Calculated properties

orthorhombic SrPtSn (Pnma), wavelength: 827, thickness: 10 by r²SCAN, from the optical spectrum → plasma frequency ω_p of the free electrons 3.47 eV
monoclinic Ge3AsP2 (C2/m) by DFT-HSE06 → calculated bandgap energy 1.40 eV
BiRhTe (Pca21) by r²SCAN+rVV10 → bulk modulus B 109 GPa
tetragonal Y4Mg3Zn (P4/mmm), (110)-oriented surface by DFT-r2SCAN → surface energy 1.02 J m⁻²
orthorhombic Ge2Se (Cmcm) by r²SCAN+D4 → cell volume per atom 24.8 Å³/atom
Be2Ge2Sb3P (C2) by Boltzmann equation in r²SCAN → relative coherence contribution to the lattice thermal conductivity at 300 K (BTE, r2SCAN) 0.09 %, ratio of largest to smallest principal lattice thermal conductivity at 300 K from the phonon Boltzmann equation at the r²SCAN level 1.16, κ_lat along the lowest-conductivity axis (T = 300 K, BTE, r²SCAN) 25.86 W/(m·K), mean phonon Γ/ω (r2SCAN, 300 K) 0.4 %, average lattice thermal conductivity at 300 K from the Boltzmann transport equation with r2SCAN 28.08 W/(m·K)
schafarzikite-type CoSb2O4 by DFT-r2SCAN → formation energy from the elements -1.34 eV atom⁻¹
Ca2ZrTiGe2O10 (P-1) by DFT-HSE06 → formation energy from the elements -2.78 eV atom⁻¹
tetragonal Zn2GeS4 (I-4) by DFT-r2SCAN → cell volume per atom 20.7 Å³/atom
monoclinic TaV2C (C2/m) by DFT-r2SCAN → cell volume per atom 12.7 Å³/atom
tetragonal MgTaN2 (I4_1/amd) by DFT-r2SCAN → shear modulus μ 192.1 GPa, elastic modulus 464 GPa
cubic Y3AlO (Pm-3m) by r²SCAN+U → bulk modulus B 89 GPa
monoclinic La2Zr3Si4 (P2_1/c) by DFT-r2SCAN → bulk modulus B 102 GPa
triclinic AgNi2TeO6 (P1) by r²SCAN+U → Debye velocity v_D 3.21 km/s, fastest elastic wave speed in any crystal direction 6.47 km/s, lowest elastic wave velocity along any direction 2.35 km/s, polycrystalline acoustic impedance 38.7 MRayl, Cahill minimum thermal conductivity κ_min at 300 K 1.09 W/(m·K)
tetragonal LaCoSiN (P4/nmm) by phonons alone in r²SCAN, at 300 K → conduction-electron mean free path at 300 K calculated with r2SCAN plus any correction for spin-orbit interaction 5.7 nm, resistivity due to electron-phonon scattering at 300 K 36.54 μΩ cm
orthorhombic Ca2Ga6O11 (Pnnm) by PBE0, of the electrons alone, at long wavelengths → optical anisotropy Δn 0.041, RI 1.802
orthorhombic ScGaS3 (Cmc2_1) by AMSET without the carriers' screening of phonons (r²SCAN's bands fitted to HSE06's, with spin-orbit coupling) → AMSET-calculated electron mobility μ_e at 900 K 6 cm²/(V s), maximum n-type power factor at 900 K (AMSET) 9.1 μW/(cm K²), n-type Seebeck coefficient S (10¹⁹ cm⁻³, 900 K, AMSET) -475 uV/K, peak dimensionless figure of merit for electron carriers at 900 K with an assumed phonon thermal conductivity κ_ph 0.56, second-best-axis μ_n at 900 K computed with AMSET 3 cm²/(V s), 1/τ_POP (electrons, pure crystal, 900 K) 341.9 per ps
CdInPSe (R3m) by DFT-r2SCAN → phonon thermal conductivity κ_ph in the direction where it is highest, from the Boltzmann equation with r2SCAN at 300 K 10.99 W/(m·K), r2SCAN isotope effect P = (κ_pure − κ_nat)/κ_nat on the lattice thermal conductivity at 300 K 1.66 %
rhombohedral Bi2Te2S (R-3m), temperature: 600, bands: hse06, carriers: electrons, doping: 19 by phonons at Γ and the response to a field (r²SCAN+rVV10) → DC dielectric constant specified in the AMSET settings 59.8, effective polar optical phonon energy ħω_po 23 meV
Zn2Ti3O8 (P63mc), (10-13) surface by r²SCAN+U → surface energy 1.01 J m⁻²
Sn4SbSe7 (P-3m1) by r²SCAN+rVV10 → cell volume per atom 26.4 Å³/atom
BaAu2O4 (I41/a) by DFT-HSE06 → calculated bandgap energy 3.17 eV
orthorhombic lithium metagermanate (Cmc2_1) by DFT-HSE06 → hole Fermi surface complexity factor (HSE06) 3.0, HSE06 hole effective mass along the lightest direction 2.78 m_0, HSE06 hole effective mass along the heaviest direction 7.91 m_0, minimum vertical separation between the two highest valence bands near the VBM (HSE06) 0.00 eV, assured hole Fermi surface complexity factor (HSE06) 1.4, assured HSE06 hole DOS effective mass 5.39 m_0
tetragonal Zn2GeSiAs4 (I-4) by DFT-r2SCAN → κ_L along a at 300 K (BTE, r2SCAN) 19.42 W/(m·K), r2SCAN lattice thermal conductivity κ_L in the b direction at 300 K from the phonon Boltzmann equation 19.42 W/(m·K), c-axis phonon thermal conductivity κ_ph at T = 300 K (Boltzmann transport equation, r²SCAN meta-GGA) 19.18 W/(m·K), Λ_50 at 300 K (phonon BTE, r2SCAN) 243.9 nm, isotopically pure average lattice thermal conductivity at 300 K (r2SCAN, BTE) 20.02 W/(m·K), r2SCAN BTE 4ph share of heat-carrying phonon scattering at T = 300 K 8.9 %
DyZn5 (P6/mmm) by DFT-r2SCAN → formation energy from the elements -0.35 eV atom⁻¹
Hg2CdS3 (Cc) by r²SCAN+rVV10 → bulk modulus B 62 GPa
orthorhombic praseodymium scandium oxide by DFT-r2SCAN (remark: 4f moments left out) → magnetization M 0.00 Bohr magnetons per atom
cubic Sr6ZrO8 (Fm-3m) by Boltzmann equation in the hybrid HSE06 → wave-like tunneling fraction of κ_L at 600 K from the Boltzmann transport equation with HSE06 20.26 %, max-to-min anisotropy ratio of the phonon thermal conductivity at 600 K from HSE06 BTE calculations 1.00, κ_L along the lowest-κ direction at 600 K (HSE06, BTE) 2.34 W/(m·K), mean frequency-normalised phonon linewidth at 600 K from HSE06 Boltzmann transport 6.46 %, directionally averaged HSE06 κ_L at 600 K 2.34 W/(m·K)
trigonal SnSiTe3 (P-31m) by DFT-r2SCAN → cell volume per atom 33.0 Å³/atom
CaAg2SnS4 (I-42m) by r²SCAN+rVV10 → shear modulus μ 8 GPa, elastic modulus 21 GPa
orthorhombic Cd4TeSe3 (Pmm2) by B3LYP → cell volume per atom 31.9 Å³/atom
rorisite (calcium chlorofluoride) (P4/nmm) by DFT-r2SCAN → density 3.06 g cm⁻³, energy above the convex hull of competing phases -28 meV/atom, E_coh per atom 4.94 eV atom⁻¹